First-principles data

compound	symmetry	case	expt.	functional	result
Sc2YAl2N5	R3m	-	-	HSE06 hybrid DFT	length of lattice vector a 3.118 Å; unit-cell edge length c 38.09 Å; crystallographic density D_x 4.705 g/cm3; nearest-neighbor distance averaged over all atoms 2.181 Å; distance from aluminum to the closest atom in its first coordination shell 2.113 Å; maximum first-shell bond length around aluminum 2.139 Å
LiCd2GaTe4	I-42m	-	-	r2SCAN meta-GGA	length of lattice vector a 6.476 Å; unit-cell edge length c 12.47 Å; crystallographic density D_x 5.158 g/cm3; nearest-neighbor distance averaged over all atoms 2.704 Å; distance from tellurium to the closest atom in its first coordination shell 2.636 Å; maximum first-shell bond length around tellurium 2.833 Å
ZnGeO3	Amm2	-	-	HSE06 hybrid DFT	length of lattice vector a 3.008 Å; length of lattice vector b 5.569 Å; unit-cell edge length c 8.568 Å; crystallographic density D_x 4.304 g/cm3; nearest-neighbor distance averaged over all atoms 1.796 Å
CdZn2Te3	Cc	+1.5% biaxial strain parallel to (001)	-	r2SCAN meta-GGA	length of lattice vector a 7.775 Å; length of lattice vector b 13.50 Å; unit-cell edge length c 7.591 Å; crystallographic density D_x 5.543 g/cm3; nearest-neighbor distance averaged over all atoms 2.691 Å; distance from tellurium to the closest atom in its first coordination shell 2.661 Å
InSbO3	R3m	-	-	r2SCAN meta-GGA	length of lattice vector a 5.961 Å; unit-cell edge length c 7.695 Å; crystallographic density D_x 5.987 g/cm3; nearest-neighbor distance averaged over all atoms 2.016 Å; distance from antimony to the closest atom in its first coordination shell 1.997 Å; maximum first-shell bond length around antimony 1.997 Å
Fe5Ga	C2/m	-	-	r2SCAN meta-GGA	length of lattice vector a 8.595 Å; length of lattice vector b 4.076 Å; unit-cell edge length c 5.017 Å; crystallographic density D_x 8.081 g/cm3; nearest-neighbor distance averaged over all atoms 2.459 Å; β (conventional cell) 125.3 deg
ordered In0.5Al0.5Sb	P-4m2	+2% biaxial strain parallel to (001)	-	r2SCAN meta-GGA	length of lattice vector a 4.589 Å; unit-cell edge length c 6.237 Å; crystallographic density D_x 4.872 g/cm3; nearest-neighbor distance averaged over all atoms 2.746 Å; distance from aluminum to the closest atom in its first coordination shell 2.716 Å; maximum first-shell bond length around aluminum 2.716 Å
Pb3Cd2S3Te2	R3m	-	-	HSE06 hybrid DFT	length of lattice vector a 4.242 Å; unit-cell edge length c 51.83 Å; crystallographic density D_x 7.388 g/cm3; nearest-neighbor distance averaged over all atoms 2.939 Å
ZnPt2In	Pmm2	+1% biaxial strain in the (010) plane	-	r2SCAN meta-GGA	length of lattice vector a 2.931 Å; length of lattice vector b 4.579 Å; unit-cell edge length c 4.828 Å; crystallographic density D_x 14.62 g/cm3; nearest-neighbor distance averaged over all atoms 2.734 Å; distance from indium to the closest atom in its first coordination shell 2.765 Å
Te4Sb3AsCl4	Cm	-3% biaxial strain parallel to (001)	-	rVV10	length of lattice vector a 12.27 Å; length of lattice vector b 8.105 Å; unit-cell edge length c 9.382 Å; crystallographic density D_x 4.921 g/cm3; nearest-neighbor distance averaged over all atoms 2.788 Å; distance from tellurium to the closest atom in its first coordination shell 2.735 Å
V3Zn6Al2Ga	C2/m	pressure: 2 GPa	-	r2SCAN meta-GGA	length of lattice vector a 9.346 Å; length of lattice vector b 5.299 Å; unit-cell edge length c 6.553 Å; crystallographic density D_x 6.846 g/cm3; nearest-neighbor distance averaged over all atoms 2.642 Å; distance from gallium to the closest atom in its first coordination shell 2.637 Å
ordered In0.5Ga0.5Sb	P3m1	-	-	DFT (PBEsol)	length of lattice vector a 4.451 Å; unit-cell edge length c 7.358 Å; crystallographic density D_x 5.630 g/cm3; nearest-neighbor distance averaged over all atoms 2.698 Å
TiSi2C3	P3m1	pressure: 5 GPa	-	r2SCAN meta-GGA	length of lattice vector a 3.128 Å; unit-cell edge length c 15.55 Å; crystallographic density D_x 3.532 g/cm3; nearest-neighbor distance averaged over all atoms 1.902 Å; distance from silicon to the closest atom in its first coordination shell 1.845 Å; maximum first-shell bond length around silicon 1.905 Å
Mg5Zn2O7	I4/mmm	at 5 GPa	-	r2SCAN meta-GGA	length of lattice vector a 2.959 Å; unit-cell edge length c 29.26 Å; crystallographic density D_x 4.721 g/cm3; nearest-neighbor distance averaged over all atoms 2.080 Å; distance from zinc to the closest atom in its first coordination shell 2.093 Å; maximum first-shell bond length around zinc 2.116 Å
Ca3Sn2PbTe6	C2/m	-	-	r2SCAN meta-GGA	length of lattice vector a 14.35 Å; length of lattice vector b 6.407 Å; unit-cell edge length c 9.076 Å; crystallographic density D_x 5.584 g/cm3; nearest-neighbor distance averaged over all atoms 3.188 Å; β (conventional cell) 108.4 deg
La2RuPd	P4/mmm	-	-	r2SCAN meta-GGA	length of lattice vector a 3.559 Å; unit-cell edge length c 7.419 Å; crystallographic density D_x 8.574 g/cm3; nearest-neighbor distance averaged over all atoms 3.101 Å
Ca3CdO4	Pmmm	-0.5% biaxial strain in the (001) plane	-	r2SCAN meta-GGA	length of lattice vector a 3.364 Å; length of lattice vector b 4.750 Å; unit-cell edge length c 6.738 Å; crystallographic density D_x 4.575 g/cm3; nearest-neighbor distance averaged over all atoms 2.370 Å; distance from oxygen to the closest atom in its first coordination shell 2.364 Å
LaGaSe2	P21	+2% biaxial strain parallel to (001)	-	HSE06 hybrid DFT	length of lattice vector a 4.226 Å; length of lattice vector b 7.044 Å; unit-cell edge length c 7.214 Å; crystallographic density D_x 5.895 g/cm3; nearest-neighbor distance averaged over all atoms 2.696 Å; distance from gallium to the closest atom in its first coordination shell 2.504 Å
Zr3N4	R-3m	+1.6% biaxial strain parallel to (0001)	unstrained Zr3N4 (phase not stated): density 5.9 g/cm³	r2SCAN meta-GGA	length of lattice vector a 3.490 Å; unit-cell edge length c 24.99 Å; crystallographic density D_x 6.233 g/cm3; nearest-neighbor distance averaged over all atoms 2.173 Å; distance from zirconium to the closest atom in its first coordination shell 2.075 Å; maximum first-shell bond length around zirconium 2.305 Å
YAgSSe	Cmm2	-	-	r2SCAN meta-GGA	length of lattice vector a 9.186 Å; length of lattice vector b 9.683 Å; unit-cell edge length c 4.173 Å; crystallographic density D_x 5.508 g/cm3; nearest-neighbor distance averaged over all atoms 2.681 Å; distance from silver to the closest atom in its first coordination shell 2.636 Å
Y4S3O4	Amm2	-	-	r2SCAN meta-GGA	length of lattice vector a 8.151 Å; length of lattice vector b 3.776 Å; unit-cell edge length c 12.08 Å; crystallographic density D_x 4.606 g/cm3; nearest-neighbor distance averaged over all atoms 2.275 Å
Ta4CoSi	I422	-	-	r2SCAN meta-GGA	length of lattice vector a 6.155 Å; unit-cell edge length c 4.973 Å; crystallographic density D_x 14.29 g/cm3; nearest-neighbor distance averaged over all atoms 2.579 Å
B3N2P	Imm2	-0.5% biaxial strain parallel to (100)	-	r2SCAN meta-GGA	length of lattice vector a 2.792 Å; length of lattice vector b 8.380 Å; unit-cell edge length c 3.928 Å; crystallographic density D_x 3.304 g/cm3; nearest-neighbor distance averaged over all atoms 1.637 Å; distance from boron to the closest atom in its first coordination shell 1.588 Å
chalcopyrite-ordered In0.5Ga0.5As	-	-	-	r2SCAN meta-GGA	length of lattice vector a 5.899 Å; unit-cell edge length c 11.70 Å; crystallographic density D_x 5.454 g/cm3; nearest-neighbor distance averaged over all atoms 2.507 Å; mean bond length at the As site for 4-fold coordination 2.550 Å
CdTe	P42/mnm	-	CdTe (F-43m): density 5.86 g/cm³ (300 K)	DFT (PBEsol)	length of lattice vector a 7.914 Å; unit-cell edge length c 4.613 Å; crystallographic density D_x 5.518 g/cm3; nearest-neighbor distance averaged over all atoms 2.791 Å; mean bond length at the Cd site for 4-fold coordination 2.819 Å
NaCuSe	Cmcm	pressure: 8 GPa	-	r2SCAN meta-GGA	length of lattice vector a 5.472 Å; length of lattice vector b 7.086 Å; unit-cell edge length c 5.503 Å; crystallographic density D_x 5.152 g/cm3; nearest-neighbor distance averaged over all atoms 2.428 Å; distance from selenium to the closest atom in its first coordination shell 2.258 Å
ordered Ge0.5Si0.5O2	Cmmm	pressure: 6 GPa	-	r2SCAN meta-GGA	length of lattice vector a 6.000 Å; length of lattice vector b 6.060 Å; unit-cell edge length c 2.764 Å; crystallographic density D_x 5.443 g/cm3; nearest-neighbor distance averaged over all atoms 1.791 Å; distance from silicon to the closest atom in its first coordination shell 1.775 Å
Ti4ZnInN2	P-6m2	-	-	r2SCAN meta-GGA	length of lattice vector a 3.043 Å; unit-cell edge length c 13.61 Å; crystallographic density D_x 6.077 g/cm3; nearest-neighbor distance averaged over all atoms 2.282 Å
ordered In0.2Al0.8N	Imm2	-	-	r2SCAN meta-GGA	length of lattice vector a 3.162 Å; length of lattice vector b 15.95 Å; unit-cell edge length c 4.480 Å; crystallographic density D_x 4.305 g/cm3; nearest-neighbor distance averaged over all atoms 1.909 Å
ReIr5	Cmmm	+1.5% biaxial strain parallel to (001)	-	r2SCAN meta-GGA	length of lattice vector a 3.907 Å; length of lattice vector b 11.69 Å; unit-cell edge length c 3.814 Å; crystallographic density D_x 21.87 g/cm3; nearest-neighbor distance averaged over all atoms 2.690 Å; distance from iridium to the closest atom in its first coordination shell 2.670 Å
YMnFeGe2	I-4m2	-	-	r2SCAN meta-GGA	length of lattice vector a 3.974 Å; unit-cell edge length c 10.95 Å; crystallographic density D_x 6.627 g/cm3; nearest-neighbor distance averaged over all atoms 2.601 Å; mean bond length at the Fe site for 4-fold coordination 2.483 Å
CsZn4BiAs2	P4/mmm	pressure: 1.5 GPa	-	r2SCAN meta-GGA	length of lattice vector a 4.220 Å; unit-cell edge length c 10.94 Å; crystallographic density D_x 6.416 g/cm3; nearest-neighbor distance averaged over all atoms 2.696 Å; distance from cesium to the closest atom in its first coordination shell 3.730 Å; maximum first-shell bond length around cesium 4.220 Å